{"compound": "Ruddlesden–Popper Zr2Ba3O7", "method": "MACE-MPA-0 (machine-learned potential)", "formation energy from the elements [eV atom⁻¹]": -3.27}
{"compound": "SnHfSe2Te2", "system": "isolated sheet", "method": "DFT (r2SCAN)", "N(E) within ~0.2 eV of EF [states/eV per atom]": 0.227}